TiTaWRh (P4mm) by r²SCAN -> n(Ti 3d) per atom summed over filled states 2.8, mean energy of the filled titanium 3d states measured from the Fermi level -2.07 eV, n(Ta 5d) per atom summed over filled states 3.9, mean energy of the filled tantalum 5d states measured from the Fermi level -2.93 eV, n(W 5d) per atom summed over filled states 5.1, mean energy of the filled tungsten 5d states measured from the Fermi level -2.20 eV
Mg₃NiRh₂Zn₃ (P6̄2m) by r²SCAN -> size of the Zn NMR quadrupolar coupling CQ 13.0 MHz, max. NQR freq. (Zn) 3.68 MHz
Br₁₂NaSn₅ (C2/m) by r²SCAN+rVV10 -> net spin moment 0.05 μB per atom
NiRu₂Sc₄ (R3̄m) by r²SCAN -> shortest Sc–Ru distance 2.70 angstrom, shortest Sc–Ni distance 2.76 angstrom
Mn₅O₁₂V₄ (C2/c) by r²SCAN+U -> shortest Mn–O distance 1.94 angstrom, shortest V–O distance 1.98 angstrom
Ag₃Ga₃Zn₂ (P1̄) by r²SCAN (remark: metallic, and in good metals electrons carry most of the heat) -> B/G ratio 4.38, longitudinal acoustic velocity 3.31 km/s, shear wave velocity 1.39 km/s, average acoustic velocity 1.57 km/s, Debye temperature 183 K, minimum lattice thermal conductivity κ_min 0.52 W/(m·K)
Cu₆Mg₆Sr (Immm) by r²SCAN -> cell volume per atom 17.2 Å³/atom
CdF₆K₂Sr (P2₁/c) by r²SCAN shifted to the HSE06 gap -> photon energy at which the direct absorption coefficient reaches 1 μm⁻¹ 7.59 eV, computed absorption threshold measured from the band-gap energy 0.57 eV, photon energy at which the direct absorption coefficient reaches 10 μm⁻¹ 8.26 eV, α at 589 nm (direct transitions only) 0.00 per μm, photovoltaic efficiency limit of a 0.5 μm film from direct optical transitions 0.0 %